DFT results

[HSE] AlMoTi₂ [P4/mmm, no. 123]: DOS within ~0.2 eV of EF = 0.383 states/eV per atom, average Fermi velocity = 5.661 10⁵ m/s